| Crystal | Symmetry | Case | Theory | Remark | Result |
|---|---|---|---|---|---|
| Fm-3m Cu(110) on P42/ncm AuI(001), fit 2 | - | - | r2SCAN+rVV10 | this method failed a lab check: work of separation | work of interfacial separation 0.668 J m-2 |
| Pm-3m Rb3AuO(110) on P42/mnm MgF2(100) | - | - | r2SCAN+rVV10 with HSE06 band edges | - | VBO (Rb3AuO − MgF2) 8.42 eV; CBO (Rb3AuO − MgF2) -0.242 eV |
| bismuth telluride (0001) grown on titanium disulfide (0001) | - | - | r2SCAN+rVV10 with HSE06 band edges | - | VBO (Bi2Te3 − TiS2) 0.137 eV; CBO (Bi2Te3 − TiS2) -0.216 eV |
| tellurium dioxide (110) with a titanium aluminide (101) overlayer, lattice match 3 | - | - | r2SCAN+rVV10 with HSE06 band edges | this method failed a lab check: a barrier's change between two metals on one substrate | φBn 2.43 eV; φBp 1.69 eV |
| lithium selenide (110) on top of AlInP2(100) [zincblende (110)] | - | - | r2SCAN+rVV10 | - | work of interfacial separation 1.41 J m-2; minimum distance across the interface d_min 2.42 Å; interfacial dipole energy -1.32 eV |
| tungsten disulfide (0001) on top of indium phosphide (111)B | - | - | r2SCAN+rVV10 | - | work of interfacial separation 0.334 J m-2; minimum distance across the interface d_min 3.02 Å; interfacial dipole energy -0.329 eV |
| boron suboxide (10-11) with an YMg(100) overlayer, lattice match 2 | - | - | r2SCAN+rVV10 with HSE06 band edges | this method failed a lab check: a barrier's change between two metals on one substrate | φBn 0.897 eV; φBp 1.91 eV |
| ZnS0.625Te0.375/AlAs0.25P0.75 on Ge(110) | - | - | HSE06 + SOC | - | VBO (ZnS0.625Te0.375 − AlAs0.25P0.75) 0.129 eV; computed bandgap of ZnS0.625Te0.375 1.99 eV; computed bandgap of AlAs0.25P0.75 1.98 eV |
| magnesium tantalate (100) grown on barium zirconate (100) | - | - | r2SCAN+rVV10 with HSE06 band edges | - | VBO (MgTa2O6 − BaZrO3) -0.575 eV; CBO (MgTa2O6 − BaZrO3) -0.810 eV |
| P4/mmm FePt(001) on Cmce Ba2PdF6(100) | - | - | r2SCAN+rVV10 | this method failed a lab check: work of separation | work of interfacial separation 1.28 J m-2 |
| CH on MoSTe | - | - | r2SCAN+rVV10 with HSE06 band edges | - | CBO (CH − MoSTe) 2.17 eV |
| P4/mmm MnAl(201) on Fm-3m Na2Se(110) | - | - | r2SCAN+rVV10 with HSE06 band edges | this method failed a lab check: a barrier's change between two metals on one substrate | φBn 0.125 eV; φBp 2.82 eV |
| rhodium(100)/1L tungsten disulfide | - | - | r2SCAN+rVV10 | - | unrelaxed work of separation W_sep 1.69 J m-2; vertical separation dz at the interface 2.21 Å; contact work function 5.20 eV; vacuum level (VL) shift due to the added sheet -0.458 eV |
| Fe3Rh2Ga3 | R3m | - | DFT-r2SCAN | the magnetic order is undecided | total magnetic moment per atom 0.00 Bohr magnetons per atom |
| In2AlP3 | I-4m2 | - | r2SCAN+rVV10 | - | bulk elastic modulus 77 GPa |
| film of PtTa on amorphous silica | - | - | r2SCAN with HSE06 band edges | a learned potential made the glass; doubtful | φBp 4.94 eV |
| silver(110) on top of cubic cadmium sulfide (110) | - | - | r2SCAN+rVV10 | this method failed a lab check: work of separation | work of interfacial separation 1.09 J m-2 |
| ruthenium dioxide (100) on top of Pt2B(0001) | - | - | r2SCAN+rVV10 | - | work of interfacial separation 1.87 J m-2; minimum distance across the interface d_min 1.99 Å; contact potential Vc 0.401 eV |
| film of barium on amorphous zirconia | - | - | DFT-r2SCAN | a learned potential made the glass | work function of the separated electrode 2.36 eV |
| 1L-Bi2Te2Se/1L-gallium selenide | - | - | HSE06 with r2SCAN's spin-orbit shift | - | computed bandgap of GaSe 2.98 eV |
| hafnium ditelluride/1L zirconium triselenide | - | - | r2SCAN+rVV10 with HSE06 band edges | this method failed a lab check: a barrier's change between two contacts, against spectra | φBn 0.386 eV; φBp 0.838 eV |
| MnNi3Ge2 | P63/mmc | (0001) surface | DFT-r2SCAN | - | work function φ 4.69 eV |
| strontium pyrotantalate (010) on top of InGaAs2(100) [zincblende (110)] | - | - | r2SCAN+rVV10 | - | work of interfacial separation 0.759 J m-2; minimum distance across the interface d_min 2.35 Å; interfacial dipole energy -1.32 eV |
| Ag2BaSnSe4(001) grown on magnesium telluride (10-10) | - | - | r2SCAN+rVV10 with HSE06 band edges | - | VBO (Ag2BaSnSe4 − MgTe) 0.759 eV; CBO (Ag2BaSnSe4 − MgTe) -1.48 eV |
| Fm-3m SrSe(100) on Fm-3m SrO(100) | - | - | r2SCAN+rVV10 | - | work of interfacial separation 0.455 J m-2; minimum distance across the interface d_min 2.53 Å; interfacial dipole energy 0.986 eV |
| 1T'-MoTe2(001) on top of lanthanum oxybromide (001) | - | - | r2SCAN+rVV10 | - | minimum distance across the interface d_min 3.62 Å; interfacial dipole energy 0.0202 eV |
| gold(111) on top of gallium antimonide (111)A | - | - | r2SCAN+rVV10 | - | minimum distance across the interface d_min 2.67 Å; interfacial dipole energy 1.17 eV |
| 1L-WSeTe/1L-ZrSeS | - | - | r2SCAN+rVV10 | unreliable, as it has next to no gap | binding energy per unit area 16.0 meV Å⁻²; interfacial distance 3.60 Å; interface dipole potential step -0.389 eV |
| CsCl-type HfCo | - | - | DFT-r2SCAN | - | elastic shear modulus 85 GPa; elastic modulus 216 GPa |
| silver iodide (110) with a titanium carbide (100) overlayer, lattice match 2 | - | - | r2SCAN+rVV10 with HSE06 band edges | this method failed a lab check: a barrier's change between two metals on one substrate | φBn 1.54 eV; φBp 0.735 eV |
| 1L-PtSeTe/1L-WTeS | - | - | r2SCAN+rVV10 | - | binding energy per unit area 16.3 meV Å⁻²; interfacial distance 3.52 Å; interface dipole potential step -0.157 eV |
| PdBi2/1L WSSe (Se side down) | - | - | r2SCAN+rVV10 with HSE06 band edges | this method failed a lab check: a barrier's change between two contacts, against spectra | φBn 0.658 eV; φBp 1.27 eV |